Computed values

an O vacancy near the interface of amorphous Al2O3 on amorphous In3GaZn2O8, 3.9 Å into the amorphous In3GaZn2O8 from interface 1, at a site bonded to 1 Ga + 2 In + 1 Zn by HISS (remark: one site in one model; a metastable level in HSE06; the glass itself may hold the carrier; not converged with the cell's size; a charge may be bound only by the small cell; the same calculation in HSE06 missed its lab check) => (+1/0) charge transition level above the VBM of amorphous In₃GaZn₂O₈ 2.73 eV
interstitial-type O defect near the boundary of non-crystalline HfO₂ on non-crystalline In₃GaZn₂O₈, 5.9 Å into the amorphous HfO2 from interface 1, bonded to 2 Hf + 1 O at charge +2, bonded to 3 Hf at charge -2 by r²SCAN (remark: one site in one model; one charge is only metastable; the glass itself may hold the carrier; includes a wider rearrangement of the stack; the defect moves or rebonds away from this site; not converged with the cell's size; the same calculation in HSE06 missed its lab check) => (+2/0) charge transition level above the VBM of amorphous In₃GaZn₂O₈ -0.61 eV